DFT results

* α-cristobalite SiO$_2$(101) with 4.9 F per nm², after adding 4.9 HF per nm², recoil ejection of H from the surface, kick along the outward normal to the H atom and not to its ligands, which has 1 H-F bond to the surface or its ligands and lies 1.16 Å below the highest atom, 1.63 nm² cell at 0 K, one trajectory after a recoil of 7.445 eV, the departing fragment being the kicked atoms with any ligands that hung on them, less any that have broken away: r²SCAN molecular dynamics drag-back force on the escaping fragment at 28.71 fs 0.09 eV/Å
* monoclinic HfO$_2$, Al$_\text{Hf}$-Al$_\text{Hf}$ complex, charge -1, spin 1/2, about C1 symmetry, nucleus: Al with 4 O at 1.84 to 1.88 Å, part of the defect, 2.62 Å from the atom with the most spin: PBEsol on HSE06 geometries (remark: this charge is never the stable one) ²⁷Al quadrupolar coupling constant 9.79 MHz, ∫(ρ↑ − ρ↓) dV over the atom's Voronoi cell -0.004 electrons